Simulation summary

r2SCAN+D3(BJ) run on PbCdI4 (C2/m), In substituting for Cd, 1 in 6 finished: a-axis lattice constant = 15.96 Å, lattice parameter b = 4.415 Å, cell parameter along the c axis = 7.766 Å, mean dopant-site bond length (CN = 6) = 3.146 Å, relative change in mean atomic volume = 0.319 %
HSE06 run on chalcopyrite CdSiAs2 (I-42d) finished: calculated energy gap = 1.47 eV; vs measured: band gap 1.55 eV (chalcopyrite, 298 K, direct)
PBEsol run on β-cobalt, (1 1 0) surface plane, 6.1 Å film finished: mean density of states in a window of roughly ±0.2 eV centred on EF = 1.212 states/eV per atom, degree of spin polarisation around EF = -74.32 %, max. atomic spin moment ms = 1.805 Bohr magnetons
r2SCAN run on triclinic In5SnSb3Te (P1) finished: calculated energy gap = 0.00 eV